With LAK on r²SCAN geometries, we obtain for an O vacancy holding one H (charge 0; as H on metal; the missing O was bonded to 2 Ga and 1 Zn; nearest metals Zn at 1.7 Å, Ga at 2.1 Å, Ga at 2.1 Å, Ga at 3.4 Å and Zn at 3.4 Å) in amorphous Ga-Zn oxide (Ga:Zn = 1:2) (remark: not checked against measurements; a learned potential made the glass; it may ionize in a larger cell; this form is never the stable one in HSE06) an rms width of the whole ESR spectrum from In, Ga and H hyperfine coupling of 135.9 mT, a residual In, Ga and H hyperfine-induced ESR width without the dominant nucleus (SD of the full spectrum about its centre) of 14.8 mT and a spin participation number divided by the number of atoms in the cell (N ≈ 160) of 0.035.
With HSE06 on r²SCAN geometries, we obtain for an O vacancy with one H 2.3 Å away (charge 0; as H on metal; the missing O was bonded to 3 In and 1 Zn; the metals nearest to the vacant site are In at 1.9 Å, In at 2.0 Å, In at 2.7 Å, Zn at 2.7 Å and In at 3.4 Å) in amorphous In-Ga-Zn-O (In:Ga:Zn = 5:1:3) (remark: not checked against measurements; a learned potential made the glass; the structure isn't a minimum in HSE06; this form is never the stable one in HSE06) an rms width of the whole ESR spectrum from In, Ga and H hyperfine coupling of 209.2 mT, a residual In, Ga and H hyperfine-induced ESR width without the dominant nucleus (SD of the full spectrum about its centre) of 134.4 mT and a spin participation number divided by the number of atoms in the cell (N ≈ 170) of 0.052.